Calculated properties

compound, theory, area-specific resistance [fΩ m²]
Ru (10-14) GB + C interstitial (site #1), "r²SCAN (on a learned potential's structure, transmission mesh ang: 130)", 0.66